Calculated properties

| crystal | space group | method | result |
|---|---|---|---|
| BaCaZn | P4/nmm | r2SCAN+rVV10 | ε_2^inter(0.5 eV) 51; ε_2^inter(0.75 eV) 34; ε_2^inter(1 eV) 25; ε_2^inter(1.25 eV) 24; ε_2^inter(1.5 eV) 22; ε_2^inter(2 eV) 9.5 |
| Ba3In2Ga2Ge4 | P-3m1 | DFT-r2SCAN | ε_2^inter(0.5 eV) 23; ε_2^inter(0.75 eV) 6.5; ε_2^inter(1 eV) 6.9; ε_2^inter(1.25 eV) 14; ε_2^inter(1.5 eV) 17; ε_2^inter(2 eV) 14 |
| Mg2ScHf3N6 | C2/m | DFT-r2SCAN | ε_2^inter(3 eV) 0.90; ε_2^inter(5 eV) 4.2 |
| CuSeS | P2/m | DFT-r2SCAN | ε_2^inter(0.5 eV) 16; ε_2^inter(0.75 eV) 17; ε_2^inter(1 eV) 10; ε_2^inter(1.25 eV) 5.6; ε_2^inter(1.5 eV) 3.7; ε_2^inter(2 eV) 2.6 |
| Zr3Ru2In | P4/mmm | DFT-r2SCAN | ε_2^inter(3 eV) 17; ε_2^inter(5 eV) 14 |
| ThCu2Sn2 | P4/nmm | DFT-r2SCAN | ε_2^inter(0.5 eV) 75; ε_2^inter(0.75 eV) 47; ε_2^inter(1 eV) 36; ε_2^inter(1.25 eV) 34; ε_2^inter(1.5 eV) 27; ε_2^inter(2 eV) 23 |
| MgAu2Al | Fm-3m | DFT-r2SCAN | ε_2^inter(3 eV) 4.5; ε_2^inter(5 eV) 2.6 |
| Au4GaGe | P4/mmm | DFT-r2SCAN | ε_2^inter(0.5 eV) 59; ε_2^inter(0.75 eV) 48; ε_2^inter(1 eV) 37; ε_2^inter(1.25 eV) 18; ε_2^inter(1.5 eV) 11; ε_2^inter(2 eV) 6.2 |
| V8Cr2Ir | C2/m | DFT-r2SCAN | ε_2^inter(0.5 eV) 89; ε_2^inter(0.75 eV) 66; ε_2^inter(1 eV) 46; ε_2^inter(1.25 eV) 42; ε_2^inter(1.5 eV) 38; ε_2^inter(2 eV) 30 |
| La5CoSb2 | Pbam | r2SCAN+rVV10 | ε_2^inter(0.5 eV) 61; ε_2^inter(0.75 eV) 40; ε_2^inter(1 eV) 29; ε_2^inter(1.25 eV) 16; ε_2^inter(1.5 eV) 12; ε_2^inter(2 eV) 15 |
| CaRh2Si2 | I4/mmm | DFT-r2SCAN | ε_2^inter(0.5 eV) 23; ε_2^inter(0.75 eV) 30; ε_2^inter(1 eV) 28; ε_2^inter(1.25 eV) 18; ε_2^inter(1.5 eV) 21; ε_2^inter(2 eV) 15 |
| La2Pt4Ga3Sn | P-4m2 | DFT-r2SCAN | ε_2^inter(0.5 eV) 65; ε_2^inter(0.75 eV) 65; ε_2^inter(1 eV) 39; ε_2^inter(1.25 eV) 30; ε_2^inter(1.5 eV) 19; ε_2^inter(2 eV) 13 |